Simulation summary

| Crystal | Case | Theory | Remark | Result |
|---|---|---|---|---|
| gaseous SbBr | name: antimony monobromide | binary-encounter-Bethe (BEB) theory on Hartree-Fock orbitals with an ωB97M-V threshold | not checked against measurements | total electron-impact ionization cross section at 10 eV 0.585 Å²; total electron-impact ionization cross section at 12 eV 1.34 Å²; total electron-impact ionization cross section at 15 eV 3.18 Å²; total electron-impact ionization cross section at 20 eV 5.51 Å²; total electron-impact ionization cross section at 30 eV 8.01 Å²; total electron-impact ionization cross section at 50 eV 9.26 Å² |
| 4H-SiC(0001), with one H on each top Si atom, after adsorbing 12.2 H per nm² | reaction 1/2 H2(g) → H(surface), A = 0.98 nm² per surface cell | HSE06//r2SCAN+rVV10 | r2SCAN+rVV10 missed its lab check on metals; a rebuilt layer, which a real surface needn't reach; on the hexagonally stacked one of this polytype's two terraces | mean reaction energy (from zero up to this coverage) 0.19 eV; mean reaction energy (from 8.1 per nm² up to this coverage) 0.30 eV |